DFT results

According to r²SCAN, Rb₅AlO₄ in Pca2₁ has a r2SCAN phonon thermal conductivity in the a direction at 300 K from Boltzmann transport theory of 0.56 W m⁻¹ K⁻¹, a lattice contribution to the thermal conductivity along b at 300 K (Boltzmann transport, r2SCAN meta-GGA) of 0.37 W m⁻¹ K⁻¹, a c-axis lattice thermal conductivity at 300 K from the Boltzmann transport equation with r2SCAN of 0.70 W m⁻¹ K⁻¹, a Λ50 at 300 K (phonon BTE, r2SCAN) of 10.8 nm, an average LTC at 300 K excluding isotope scattering, from r2SCAN Boltzmann transport calculations of 0.55 W m⁻¹ K⁻¹ and a τ_4ph⁻¹/τ_tot⁻¹ for heat-carrying modes (r2SCAN-BTE, T = 300 K) of 10.8 %. According to r2SCAN+rVV10, Zn2InOF5 in Cmmm has a formation energy of -2.49 eV atom⁻¹.